{"formula": "HfSeS", "sg": "#11", "xc": "r2SCAN+rVV10", "theoretical direct band gap [eV]": 1.20, "theoretical band gap with SOC [eV]": 0.91}
{"formula": "K3Bi2ScSe6", "sg": "C2/m", "xc": "HSE06 hybrid DFT", "theoretical direct band gap [eV]": 2.38, "theoretical band gap with SOC [eV]": 1.72, "theoretical spin-orbit-corrected direct band-gap energy [eV]": 1.82}